DFT results

Compound, Symmetry, System, Method, Remark, Result
ordered SrZr0.5Ti0.5O3, #12, -0.8% biaxial strain in the (001) plane, r2SCAN+D3(BJ)-ATM, -, "energy relative to the unstrained cell 1.637 meV/atom; mean in-plane stress, positive in tension -2.574 GPa"
HgB2C8As8, P-3m1, -, rVV10, without LO-TO splitting, top optical phonon 1226 cm⁻¹
Zn7Se4S2Te, #8, +5.4% shear strain between [001] and [010], PBEsol, -, lowest optical phonon at the zone centre (negative if imaginary) 38.60 cm⁻¹
SrMgHgN2, #107, -, SCAN+rVV10, doubtful: the gap is so narrow that the bands may be inverted, hole mass (harmonic mean over directions) 0.589 m_e